1. tetragonal rutile VO2, uniaxial strain ε = +0.75% along [110]: r²SCAN density of states within about 0.2 eV of the Fermi level 0.460 states/eV per atom, spin polarisation near the Fermi level 100 %, largest spin moment on one atom 1.132 μB, energy relative to the unstrained cell 0.735 meV/atom, uniaxial stress, positive in tension 3.492 GPa
2. tetragonal Sn7Co2Ca (I4/mmm): PBEsol density of states within about 0.2 eV of the Fermi level 0.460 states/eV per atom, shear modulus (Hill average) 30.11 GPa, Young's modulus (Hill average) 79.66 GPa, elastic constant C11 119.5 GPa, elastic constant C12 64.94 GPa, elastic constant C13 46.44 GPa
3. rhombohedral HgPb4Se5 (R-3m): PBEsol (remark: doubtful: the gap is so narrow that the bands may be inverted) hole mass (harmonic mean over directions) 0.264 m_e
4. rhombohedral Ga2Co4MnV (R-3m), (0001) biaxial strain, ε∥ = +3%, ε⊥ = 0: PBEsol density of states within about 0.4 eV of the Fermi level 0.717 states/eV per atom, spin polarisation near the Fermi level 32.17 %, largest spin moment on one atom 3.026 μB, energy relative to the unstrained cell 29.79 meV/atom, mean in-plane stress, positive in tension 12.96 GPa
5. tetragonal La3Si2C2 (I4/mmm): PBEsol computed band gap 0.00 eV
6. tetragonal HfCaN2 (P4/nmm): r²SCAN onset of strong absorption (10 per μm) 3.329 eV, reflectance at 589 nm 21.10 %, refractive index at 589 nm 2.700, extinction coefficient at 589 nm 0.004, refractive index at 193 nm 2.043, extinction coefficient at 193 nm 1.261
7. tetragonal Ti3SnPb2O9 (P4/mmm): PBEsol computed band gap 1.25 eV
8. rhombohedral TiAl2BaO6 (R3), R3 configuration, 67% heteroatomic pairs: rigid-ion Morse (force field) bulk modulus 96 GPa
9. tetragonal HgAuSc (P4/mmm), using the ScAuAg cell parameters: r²SCAN elastic constant C33 213.3 GPa, elastic constant C44 55.55 GPa, Poisson's ratio (Hill average) 0.375
10. monoclinic Pt3Pd3Ge8 (Pm), Pm configuration, 50% heteroatomic pairs: PBEsol computed band gap 0.00 eV
11. trigonal Nb2VS3Se3 (P3m1), using the TaNb2S3Se3 cell parameters: r2SCAN+D3(BJ) net magnetic moment 0.13 μB/atom
12. tetragonal Cu2NiPd3 (P4/mmm): r²SCAN net magnetic moment 0.24 μB/atom